Simulation summary

Compound & Functional & Stacking-fault energy γ_SF of the unalloyed metal [mJ/m²] & Lattice volume expansion per solute atom [Å³] \\
\hline
solid solution of bismuth in copper & r2SCAN & 51.1 & 16.3 \\